First-principles data

## SiC (space group P4$_{2}$/mnm), [100] axis strained uniaxially by -2%
PET-MAD-S 1.6 (machine-learned potential) results
orientation-averaged phonon thermal conductivity at room temperature: 382.8 W m-1 K-1
κ$_{L}$ (⊥ c, 300 K): 327.1 W m-1 K-1
c-axis phonon thermal conductivity κ$_{ph}$ at room temperature: 494.2 W m-1 K-1
lattice thermal conductivity (κ$_{xx}$ + κ$_{yy}$ + κ$_{zz}$)/3 at room temperature with one isotope per element: 416.6 W m-1 K-1
experiment: unstrained SiC (6H, P63mc): thermal conductivity 273 W/(m K) (single crystal, along c, 300 K, semi-insulating); unstrained SiC (hexagonal α, P63mc): thermal conductivity 490 W/(m K) (single crystal, in the basal plane, 298 K); unstrained SiC (α, P63mc): thermal conductivity 490 W/(m K) (300 K)

## Ga$_{7}$P$_{2}$As$_{3}$Sb$_{2}$ (space group R3m)
PET-OMAD-S+D3(BJ) (machine-learned potential) results
B$_{0}$: 68 GPa